1. Ba2Nb6O15(TeO3)2 (#12), conduction electrons: HSE06 + SOC thermopower at 300 K for a doping level of 1e+18 cm⁻³ -608 μV K⁻¹, thermopower at 300 K for a doping level of 1e+19 cm⁻³ -412 μV K⁻¹, thermopower at 300 K for a doping level of 1e+20 cm⁻³ -240 μV K⁻¹, thermopower at 300 K for a doping level of 1e+21 cm⁻³ -99 μV K⁻¹
2. manganese thiochromite (#12): r²SCAN formation energy relative to the convex hull 32 meV atom⁻¹, cohesive energy 4.22 eV per atom, density 3.91 g/cm^3
3. BaTa2F12 (P1): HSE06 electronic dielectric constant 2.06, refractive index 1.44, birefringence δ 0.017, sub-gap reflectivity R 0.032, αe 15.5 Å³ per formula unit
4. Cu2ZnO4 (copper zinc oxide) (#88), for T = 600 K: r²SCAN 50% thermal conductivity accumulation frequency 64 cm^-1, 90% thermal conductivity accumulation frequency 198 cm^-1